| compound | symmetry | functional | formation energy per atom [eV per atom] |
|---|---|---|---|
| Sc6CP2S3 | C2/m, #12 | DFT (r2SCAN) | -1.81 |